Simulation summary

compound & space group & system & functional & remark & result \\
\hline
gaseous CdBr2 & - & - & PBE0-D3(BJ) & - & Cd-Br distance (centre to ligand) 2.394 Å; intrinsic atomic orbital charge on the central Cd 1.25 e; Bader charge on the central Cd 0.95 e \\
gas-phase addition pathway from MoO₂Br₂ + CH₄ to Mo(CH₃O)(OH)Br₂ & - & - & ωB97X-D3(BJ) & - & activation entropy at 298 K and 1 bar (from separated reactants, singlet path) -137.2 J/(mol K); zero-point contribution to the activation enthalpy (from separated reactants, singlet path) 0.7 kJ/mol \\
isolated B⁰–Ni⁰ atom pair & - & best candidate found for the electronic ground state & scalar-relativistic r2SCAN & - & energy of the next electron configuration found above the lowest (0.8 Å apart) 0.82 eV; energy of the next electron configuration found above the lowest (0.9 Å apart) 0.99 eV \\
4H-SiC & P6₃mc, hexagonal & B-B pair (B_C–B_C), lowest-energy structure taken separately for each charge & hybrid DFT (HSE06) & not checked against measurements & transition level above the valence band top at a hydrostatic volume change of -1.5% (+1/0) 0.107 eV; transition level above the valence band top at a hydrostatic volume change of +1.5% (+1/0) 0.106 eV; transition level above the valence band top at -2% biaxial strain in the (001) plane (+1/0) 0.118 eV; transition level above the valence band top at +1% strain under uniaxial stress along [100] in the most favourable orientation (+1/0) 0.030 eV \\
the reaction TiBr3* → TiBr2* + Br* on Al-terminated γ-TiAl(110) & - & - & RPBE//rev-vdW-DF2 & this method puts whole depositions too far uphill; may include the slab's own magnetism & reaction energy (each species adsorbed separately) 0.16 eV \\
isolated Ge⁰–Xe⁰ atom pair & - & lowest electronic state found, interaction energy divided by the bare nuclear Coulomb repulsion & scalar-relativistic r2SCAN & not checked against measurements & screening function (2.2 Å apart) 0.000171; screening function (2.4 Å apart) 6.7e-05; screening function (2.6 Å apart) 1.42e-05; screening function (2.8 Å apart) -9.92e-06; screening function (3 Å apart) -1.87e-05 \\
amorphous Si3N4 with 4.3 NH2 and 4.3 NH per nm² & - & trimethoxy(phenyl)silane adsorbed, 1.16 nm² cell & r2SCAN+rVV10 & one patch of a glass that a learned potential made; the reference surface relaxed to a lower form; the slab has a lower form & shortest distance from the molecule's O to the surface's H 2.16 Å; net Bader charge of the adsorbed molecule -0.01 e \\
dehydrated amorphous SiO₂ with strained, exposed Si sites and 1.4 free OH/nm² & - & N atom (in C3H8N; bonded to 2 C, and to Si of the surface) of reacted Zr(NEtMe)4 (split into C9H24N3Zr (on O and Si) and C3H8N (on Si)), at a coverage of 0.69/nm² & HSE06 ΔSCF on r2SCAN+rVV10 geometries & its lab check passed, but had no case like this; one small patch, and a learned potential made the glass; the surface is metastable, as it has a lower form; other products may be lower & core-level N 1s binding energy (from the vacuum level of the adsorbate-free surface, calibrated to one measured line) 403.30 eV \\
bare Si(100), with buckled dimers (p(2×2)) & - & C atom (in C2H5; bonded to 3 H and C) of reacted GaEt3 (split into C4H10Ga (on Si) and C2H5 (on Si)), coverage 0.85 per nm² & r2SCAN ΔSCF on r2SCAN+rVV10 geometries & not checked against measurements; other products may be lower & core-level C 1s binding-energy shift (relative to C bonded to 3 H and C in gaseous GaEt3) -0.54 eV; initial-state part of the C 1s shift (relative to C bonded to 3 H and C in gaseous GaEt3) 1.14 eV; final-state (screening) part of the C 1s shift (relative to C bonded to 3 H and C in gaseous GaEt3) -1.68 eV \\
Cr-substituted AlN in the layered hexagonal phase, kept flat, with Cr at 25% cation-site occupancy & - & zero pressure, one Al₃₆Cr₁₂N₄₈ SQS & HSE06 on r2SCAN+rVV10 geometries & not checked against measurements; an electronic state is unsure & highest filled level relative to the wurtzite phase's (aligned at the anions) -0.55 eV; lowest empty level relative to the wurtzite phase's (aligned at the anions) 0.23 eV \\
amorphous Ga-Zn oxide (Ga:Zn = 1:2) & - & Ga atom (neighbours O at 1.79, 1.83, 1.92 and 1.93 Å; nearest metal Zn at 2.93 Å; 2.41 Å from the defect) at interstitial H (charge +1; as a hydroxyl; nearest metals Ga at 2.4 Å, Zn at 2.5 Å, Zn at 2.6 Å, Ga at 2.8 Å and Zn at 3.1 Å) & LAK on r2SCAN geometries & such values missed their lab check; a learned potential made the glass & quadrupole coupling C_Q of ⁷¹Ga 21.8 MHz; field-gradient asymmetry η 0.68 \\
TaHCp2 adsorbed on N-terminated ε-TaN(10-11) & - & - & optB88-vdW//rev-vdW-DF2 & the same calculation in rev-vdW-DF2 missed its lab check; a pose with a barely broken bond is lower; some starts fell apart, so it may be short-lived & formation energy (against Ta(s), CH4(g) and H2(g)) 7.87 eV \\
substitutional OH on the Se site in freestanding single-layer 1T-ZrSe₂ & - & - & r2SCAN+rVV10 & depends on the cell's size; not checked against measurements & formation energy when neutral (from O2 gas, H2 gas and solid Se) -2.09 eV \\
melt-quenched amorphous InGaZnO₄ (quench rate 270 K/ps) & - & 96 O atoms, quenched structure 4, no defects & LAK on r2SCAN geometries & such values missed their lab check; a learned potential made the glass & mean size of the quadrupole coupling C_Q of ¹⁷O (over all) 3.28 MHz; mean size of the quadrupole coupling C_Q of ¹⁷O (over the 40 bonded to 3 metals) 4.50 MHz; mean size of the quadrupole coupling C_Q of ¹⁷O (over the 55 bonded to 4 metals) 2.42 MHz \\
Ga₂O₃ in the amorphous phase & - & O atom (bonded to 3 Ga at 1.84 to 1.91 Å) (the lower in coupling of 2 such), quenched structure 1, no defects & HSE06 on r2SCAN geometries & such values missed their lab check; a learned potential made the glass & quadrupole coupling C_Q of ¹⁷O 4.78 MHz \\
Br_Si in NbSi₂(101̄2) (Si termination, depth 0.4 Å) & - & Br moves off-site on relaxation & rev-vdW-DF2 & - & height of Br above the clean surface's top atoms 0.61 Å; displacement of Br from the lattice site 1.60 Å; distance from Br to the nearest Nb 2.63 Å; Bader charge of Br -0.56 e; largest displacement of a host atom 0.10 Å \\